* pair of neutral P and Bi atoms in vacuum, lowest electronic state found, classical scattering by the repulsive part of the potential, by centre-of-mass energy: scalar-relativistic r2SCAN (remark: not checked against measurements) σm at 100 eV 4.52 Å², σm at 300 eV 2.75 Å², σm at 1000 eV 1.46 Å², σm at 3000 eV 0.735 Å²
* InGaZnO4 in the amorphous phase, In atom (neighbours O at 2.07, 2.10, 2.11, 2.19 and 2.61 Å; H at 2.21 Å; nearest metal Ga at 3.21 Å; 2.21 Å from the defect) at interstitial H (charge 0; as H on metal; nearest metals Zn at 1.7 Å, In at 2.2 Å, Ga at 2.7 Å, Ga at 3.1 Å and Ga at 3.2 Å): LAK on r2SCAN geometries (remark: a learned potential made the glass; the structure isn't a minimum in HSE06; this form is never the stable one in HSE06) atomic s spin population ρs in the PAW sphere -0.004 electrons, p-orbital spin population in the atom's PAW sphere 0.004 electrons, d spin density integrated over the atom's PAW sphere 0.012 electrons
* α-cristobalite SiO2 (101) with silanol number αOH = 4.9 nm⁻² (single silanols), Si atom (in C4H12NSi; bonded to 2 H and N, and to O of the surface) of the adsorbed product of the step O-H* + SiH2(NEt2)2 → O-SiH2(NEt2)* + HNEt2, coverage 0.61 per nm²: r2SCAN+rVV10 (remark: the product may have lower forms) length of the Si–H bond 1.48 Å, length of the Si–N bond 1.75 Å, length of the Si-O bond to the substrate 1.63 Å, height z (z = 0 at the top heavy atom of the adsorbate-free surface) 1.6 Å
* the reaction Rh(C2H5)Cl2* → Rh(C2H4)Cl2* + H* on Al/Rh-terminated RhAl(110): optB88-vdW//rev-vdW-DF2 (remark: this method puts whole depositions too far uphill) reaction energy with each species adsorbed separately -0.12 eV
* reaction Rh(cod)(Cp)* → Rh(cyclo[CH2CH2CHCHCH2CHCHCH])(Cp)* + H* on Rh(111) precovered with 1.3 (Cp) per nm², 1.57 nm² cell, cod: 1,5-cyclooctadiene: harmonic transition-state theory on RPBE//rev-vdW-DF2 (remark: any barrier to entering the layer is left out; may be too fast, as any rise to the separated fragments isn't counted) decadic logarithm of the reactive sticking coefficient at 300 °C in the absence of blocking by the layer -16.1
* the gas-phase dissociation VCl3(NHMe) → VCl2(NHMe) + Cl: B2GP-PLYP-D3(BJ)//ωB97X-D3(BJ) (remark: not checked against measurements; spin-contaminated) ΔE_diss(0 K) 3.00 eV
* Pbcn HfO2, clamped to the polar phase's (101) plane at +2% biaxial strain, in its own lowest orientation: HSE06 on r2SCAN+rVV10 geometries (remark: not checked against measurements) theoretical band gap 6.77 eV
* AlCl3 adsorbed on bare tetragonal W2N(001), of the β-Mo2N type, coverage 0.68 per nm², intact: rev-vdW-DF2 (remark: the same calculation in r2SCAN+rVV10 missed its lab check; counts from the monomer, though the vapour can be largely dimers; the surface is metastable, as it has a lower form; at best metastable, as a reacted form is lower in r2SCAN+rVV10) adsorption energy (negative if bound) -3.39 eV
* a-In–Ga–Zn–O with cation ratio In:Ga:Zn = 4:2:3, Zn atom (bonded to 5 O; 3.94 Å from the defect) at an O vacancy holding one H (charge -1; as H on metal; the missing O was bonded to 1 In, 1 Ga and 2 Zn; nearest metals Zn at 1.6 Å, In at 2.0 Å, In at 2.2 Å, Zn at 2.3 Å and Ga at 3.0 Å): LAK on r2SCAN geometries (remark: such values missed their lab check; a learned potential made the glass; it may ionize in a larger cell; metals trap two of the electrons, and in HSE06 such forms are almost never as stable as charge +1) ⁶⁷Zn C_Q 13.9 MHz
* F⁻-induced Ge-Ge bond breaking in GeHF2-GeH3 (a germanium cluster model) in water, 3 further explicit waters, etchant at 1 mol/L, associative path: ωB97M-V/SMD//B3LYP-D4 (remark: this method missed its lab check) ΔG of the reactant complex vs. separated reactants (25 °C) 37.0 kJ mol⁻¹, ΔG of the first intermediate (adduct) vs. separated reactants at 25 °C 8.0 kJ mol⁻¹, G_rel(TS2) at 25 °C (Ge–O bond making, isolated reactants = 0) 61.7 kJ mol⁻¹, second-intermediate free energy referenced to the free reactants (adduct, 25 °C) 57.4 kJ mol⁻¹, Gibbs energy of the third transition state relative to the separated reactants (Ge-Ge breaks, 25 °C) 125.5 kJ/mol, G(Int3) − G(separated reactants) at 25 °C (Int3: bond cleaved, new group on the centre) 111.1 kJ mol⁻¹
* gas-phase reaction In(dmp) → In + dmp, dmp: 3-dimethylaminopropyl: r2SCAN-D4//PBE0-D3(BJ) (remark: not checked against measurements; spin-orbit coupling is treated only roughly) bond dissociation enthalpy at 298 K 225.1 kJ mol⁻¹
* fluorinated α-Al2O3(0001), with 15.3 bridging F per nm², recoil ejection of F from the surface, kick along the outward normal to the F atom, which has 2 F-Al bonds to the surface and is outermost, 1.37 nm² cell at 0 K: r2SCAN molecular dynamics (remark: not checked against measurements) estimated outward translational energy of the desorbed F atom after a recoil of 9.357 eV 0.17 eV, estimated outward translational energy of the desorbed F atom after a recoil of 9.872 eV 0.70 eV, estimated outward translational energy of the desorbed F atom after a recoil of 11.29 eV 2.09 eV
* RhCl(CO)2 adsorbed on Si-terminated MnP-type RhSi(011) (axes b < a < c): optB88-vdW//rev-vdW-DF2 (remark: the same calculation in rev-vdW-DF2 missed its lab check on binding energies) Gibbs free energy change on adsorption (harmonic) at 200 °C and 10 Pa -2.03 eV, Gibbs free energy change on adsorption (harmonic) at 300 °C and 10 Pa -1.74 eV, Gibbs free energy change on adsorption (harmonic) at 400 °C and 10 Pa -1.45 eV
* one silver atom incorporated on the iridium sublattice of IrSi at 0.6 Å below the silicon-terminated (011) face, axes b < a < c: RPBE on rescaled rev-vdW-DF2 geometries (remark: the same calculation in rev-vdW-DF2 missed its lab check on pure metals) substitution energy of Ag for Ir relative to bulk Ag and bulk Ir 1.04 eV, E_seg (vs. equivalent site 3.5 Å deep, negative when this site is preferred) -0.41 eV
* amorphous Si3N4 with 4.3 NH2 and 4.3 NH per nm², reaction [C5H7O2]* + Mo(NtBu)2(NMe2)2 → NMe2* + [C5H7O2]Mo(NtBu)2(NMe2) (Mo(NtBu)2(NMe2)2 = bis(tert-butylimido)bis(dimethylamido)molybdenum) at a full inhibitor layer of acetylacetone (enol) (bound by Hacac + NH2* → C5H7O2* + NH3; 3.4 per nm²), 1.16 nm² cell, gas at 10 Pa: transition-state theory on r2SCAN+rVV10 (remark: not checked against measurements; from a constrained structure, not a true saddle; its edge-sharing tetrahedra may be unusually reactive; one patch of a glass that a learned potential made; the slab has a lower form; with estimated vibrations) log10 of the reaction probability per impingement at T = 250 °C -55.3
* pristine (100) surface of TiN, H2O adsorbed on a full inhibitor layer of butanethiol (bound by BuSH → C4H9S* + ½ H2; 5.6 per nm²), 1.78 nm² cell: r2SCAN+rVV10 (remark: includes a rearrangement of the surface) change in the cell's dipole moment on adsorption (positive if its positive end points outward) 0.02 e Å, work-function shift on adsorption -0.04 eV, zero-point correction to the adsorption energy, ΔE_ZPE 0.07 eV, harmonic entropy change of adsorption, ΔS_ads(250 °C, 1 bar) -165 J/(mol K)
* Fe(CO)3(PH3)⁺ + CO + 2e⁻ channel in electron ionization of gas-phase Fe(CO)4(PH3): PBE0-D3(BJ)//ωB97X-D3(BJ) (remark: not checked against measurements; the double hybrid and the other functionals disagree; a ground state's spin is unsure) 0 K thermochemical threshold energy 8.27 eV
* tetragonal Hf0.75Zr0.25O2 (P42/nmc) whose O sites are 6.25% vacant, uncompensated, stress-free, one quasi-random Hf24Zr8O60 cell: HSE06 (remark: the same calculation in r2SCAN+rVV10 missed its lab check; the cell is held, and may deform if free; linear only in small fields; functionals disagree widely) εr^S (static, mean) 49.6, minimum principal value of the static relative permittivity tensor at fixed strain 19.3, middle eigenvalue of the static dielectric tensor at fixed strain 48.6, largest principal static dielectric constant at fixed strain 80.8
* diamond cubic silicon [Fd-3m, cubic], Ga_Si-B_Si complex, charge -1, spin 1/2, about C3v symmetry, nucleus: Si with 4 Si at 2.36 Å, 6.47 Å from the atom with the most spin, mean of 3 alike: PBEsol on HSE06 geometries (remark: probably depends on the cell's size; the isotropic part lacks core polarization) isotropic hyperfine constant a(²⁹Si) -2.01 MHz, axial spin-dipolar term b of the ²⁹Si A-tensor (A∥ = a_iso + 2b) -1.68 MHz
* LaAl2Ge2 [P-3m1], r2SCAN structure: HSE06 + Boltzmann transport with a constant mean free path (remark: the same calculation in r2SCAN missed its lab check; so anisotropic that a polycrystal's value can lie far from the mean) ordinary Hall coefficient for B ∥ a and ωcτ ≪ 1 at 295 K (RH < 0 for electrons) -7.24 ×10⁻¹⁰ m³/C, low-field ordinary RH (295 K, H ∥ c) -2.26 ×10⁻¹⁰ m³/C, directionally averaged low-field Hall coefficient R0 at T = 295 K -5.58 ×10⁻¹⁰ m³/C
* a-In–Ga–Zn–O with cation ratio In:Ga:Zn = 4:1:1, O atom (bonded to 4 In; 3.42 Å from the defect) at an O vacancy holding one H (charge -1; as H on metal; the missing O was bonded to 2 In and 1 Ga; nearest metals In at 1.7 Å, In at 1.8 Å, In at 2.1 Å, In at 3.0 Å and In at 3.6 Å): r2SCAN (remark: not checked against measurements; a learned potential made the glass; it may ionize in a larger cell; metals trap two of the electrons, and in HSE06 such forms are almost never as stable as charge +1; without the cell's charged background, about 0.2 eV higher per unit of positive charge; with the core hole its sign may differ) initial-state oxygen 1s core-electron binding energy minus its mean value in the film without defects 0.23 eV, defect-induced initial-state shift in the O 1s binding energy of the same atom -0.21 eV
* a-In–Ga–Zn–O with cation ratio In:Ga:Zn = 3:1:2, In atom (bonded to 6 O at 2.12 to 2.26 Å), defect-free, quenched sample 2: LAK on r2SCAN geometries (remark: such values missed their lab check, which had only other elements; a learned potential made the glass) QCC C_Q for In-115 114 MHz
* an isolated pair of neutral Tc and Os atoms, lowest electronic state found, relative to the separate atoms: scalar-relativistic PBE0 (remark: not checked against measurements) interatomic potential at 0.8 Å 655.7 eV, interatomic potential at 0.9 Å 385.0 eV, interatomic potential at 1 Å 228.4 eV
* polar o-Hf0.5Zr0.5O2 co-doped on the cation sublattice with Ga (9.38%) and V (9.38%), stress-free, one quasi-random Hf13Zr13Ga3V3O64 cell: r2SCAN+rVV10 (remark: not checked against measurements) ⟨ε∞⟩ 5.13
* gaseous GeH2Br2⁺, doublet, cation of: dibromogermane: ωB97X-D3(BJ) zero-point energy 0.487 eV, lowest harmonic frequency 146 cm⁻¹, highest harmonic frequency 2313 cm⁻¹
* Al-for-S substitution in a freestanding 2H-phase WS2 monolayer: rev-vdW-DF2 (remark: such values missed their lab check) double acceptor level (-1/-2) above Ev 2.36 eV, double acceptor level (-1/-2) below Ec -0.50 eV, (-1/-2) charge transition level relative to the vacuum level -3.56 eV
* an adlayer of CN on Hf/N-terminated HfN(100), 1.03 nm² cell: rev-vdW-DF2 (remark: not checked against measurements) E_f/adsorbate (mean) at 8.8 per nm², gas references CH4, NH3 and H2 2.15 eV, E_f/adsorbate (mean) at 11.7 per nm², gas references CH4, NH3 and H2 2.72 eV
* third transition state in the aqueous cleavage of the Si-Si bond of SiH2(OH)-SiH(SiH3)2 (a cluster model of silicon) by HF2⁻, 3 further explicit waters, etchant at 1 mol/L, associative path; at this point: H transfer: B3LYP-D4/C-PCM Si–Si distance to the leaving group 4.176 Å, imaginary frequency (absolute value) 816 cm⁻¹
* SiHI2* → SiHI* + I* on the Si-terminated NbSi2(10-12) surface: RPBE//rev-vdW-DF2 (remark: no saddle, as the path falls straight to the products) energy of the highest point on the proposed path relative to the adsorbed reactant 0.00 eV
* the reaction SiClF2* → SiF2* + Cl* on Ni/Si-terminated NiSi(010) (axes b < a < c): harmonic transition-state theory on r2SCAN+rVV10//rev-vdW-DF2 (remark: the same calculation in rev-vdW-DF2 missed its lab check on barriers) log₁₀ of the forward rate constant kf (s⁻¹) at 200 °C 10.9, log₁₀ of the forward rate constant kf (s⁻¹) at 300 °C 11.2, log₁₀ of the forward rate constant kf (s⁻¹) at 400 °C 11.5, log10 of the reverse rate constant in s⁻¹ at 300 °C, per site at unit coverages 6.4
* α-PbO2-type TiO2 with 2 Zn for Ti and 4 Ta for Ti in 12 formula units, lowest arrangement found, stress-free: r2SCAN+rVV10 (remark: this method missed its lab check; these methods wrongly put other TiO2 phases below rutile; the α-PbO2-type cell's phonons weren't tested) energy relative to rutile -24.3 meV per formula unit
* the reaction RuF5* + H* → RuF4* + HF* on Ru(0001): harmonic transition-state theory on rev-vdW-DF2 (remark: this method missed its lab check on barriers; probably too high; only an estimate, as no saddle converged) log10 of the forward rate constant in s⁻¹ at 200 °C, per site at unit coverages -1.4, log10 of the forward rate constant in s⁻¹ at 300 °C, per site at unit coverages 1.3, log10 of the forward rate constant in s⁻¹ at 400 °C, per site at unit coverages 3.1, log10 of the reverse rate constant in s⁻¹ at 300 °C, per site at unit coverages 3.4